[r2SCAN meta-GGA] FeTa₄P [P4/mcc], -1.2% equibiaxial strain in (001): out-of-plane strain ε⊥ for the (001) orientation = 1.008 %
[r2SCAN meta-GGA] Pb6CdS7 [I4/mmm], -0.5% biaxial strain in the (001) plane: out-of-plane strain ε⊥ for the (001) orientation = 0.138 %
[r2SCAN meta-GGA] FeGaO4 [I41md], +0.8% biaxial strain in the (001) plane: out-of-plane strain ε⊥ for the (001) orientation = -0.474 %
[GGA-PBEsol] Al₂Co₅Ti₃ [P4/mmm], +2.4% equibiaxial strain in (001): out-of-plane strain ε⊥ for the (001) orientation = -3.090 %
[r2SCAN meta-GGA] Ga₅P₂AsSb₂ [I4̄m2], -2% equibiaxial strain in (001): out-of-plane strain ε⊥ for the (001) orientation = 1.708 %
[r2SCAN meta-GGA] Ba4Co4SiGe3 [I4mm], -0.5% biaxial strain in the (001) plane: out-of-plane strain ε⊥ for the (001) orientation = 0.407 %
[HSE06 hybrid DFT] Ta₂HgO₆ [P4₂/mnm], -3% equibiaxial strain in (001): out-of-plane strain ε⊥ for the (001) orientation = 3.150 %
[r2SCAN meta-GGA] velikite (SnHgCu₂S₄), -2% equibiaxial strain in (001): out-of-plane strain ε⊥ for the (001) orientation = 2.668 %
[r2SCAN meta-GGA] Ga₄V₅ [I4/mmm], +1.5% equibiaxial strain in (001): out-of-plane strain ε⊥ for the (001) orientation = -1.729 %
[r2SCAN meta-GGA] VNi5Cu2 [I4/mmm], +2.4% biaxial strain in the (001) plane: out-of-plane strain ε⊥ for the (001) orientation = -3.342 %
[r2SCAN meta-GGA] Y2Pd3ZnSi4 [P-4m2], -1% biaxial strain in the (001) plane: out-of-plane strain ε⊥ for the (001) orientation = 1.729 %
[GGA-PBEsol] beryllium oxide [P4₂/mnm], -1% equibiaxial strain in (001): out-of-plane strain ε⊥ for the (001) orientation = 0.530 %